hybrid DFT (HSE06) predicts that tetragonal ordered Cd0.5Hg0.5S (No. 115) has a calculated electronic band gap of 1.14 eV.
DFT-PBEsol gives the (010) surface plane of orthorhombic Al2Mn (No. 70) (thickness t = 3.9 Å) a calculated electronic band gap of 0.00 eV.
In experiments on bulk AuSn (B8_1, P63/mmc), the band gap is 0 eV (a metal, no gap). HISS predicts that the (100) surface plane of orthorhombic AuSn (No. 62) (thickness t = 13.0 Å) has a calculated electronic band gap of 0.00 eV.
hybrid DFT (HSE06) gives the (100) surface plane of tetragonal Ba2BiCa2SSb (No. 107) (thickness t = 10.4 Å) a calculated electronic band gap of 1.32 eV.
r2SCAN+rVV10 gives orthorhombic BiCaIO2 (No. 63) a calculated electronic band gap of 3.26 eV.
BEEF-vdW gives the (110) surface of TiMnRhCo (F-43m) (8.4 Å film) (remark: doubtful) a calculated electronic band gap of 0.00 eV.
hybrid DFT (HSE06) gives the (110) surface of LiLuNiGe (F-43m) (4.3 Å film) a calculated electronic band gap of 0.00 eV.
PBEsol+D3 gives tetragonal B2MgS4 (No. 87) a calculated electronic band gap of 2.21 eV.
hybrid DFT (HSE06) predicts that a (101)-oriented film of CaGe3 (≈13-Å-thick layer) has a calculated electronic band gap of 0.00 eV.
DFT (LDA) predicts that cubic AsRhZr (No. 216) has a calculated electronic band gap of 1.28 eV.
hybrid DFT (HSE06) predicts that the (101) surface plane of tetragonal Mg4SbSn (No. 123) (thickness t = 15.7 Å) has a calculated electronic band gap of 0.00 eV.
hybrid DFT (HSE06) predicts that the (100) surface plane of tetragonal CaGa2Pt2 (No. 129) (thickness t = 6.1 Å) has a calculated electronic band gap of 0.00 eV.
HISS gives the (100) surface of Ag2SiSe3 (Cmc21) (18.0 Å film) a calculated electronic band gap of 2.39 eV.
DFT (r2SCAN) predicts that a (101)-oriented film of BMg2Pd2Pt4 (≈9-Å-thick layer, film plane {111} in the underlying cubic frame, outermost Mg exchanged for Ag) has a calculated electronic band gap of 0.00 eV.
HISS predicts that a nanosheet of monoclinic Cu2S3Zr (No. 11) (N = 3 layers) has a calculated electronic band gap of 1.87 eV.
hybrid DFT (HSE06) gives the (100) surface of Y2Sc2Ge2N (I4/mmm) (4.3 Å film) a calculated electronic band gap of 0.00 eV.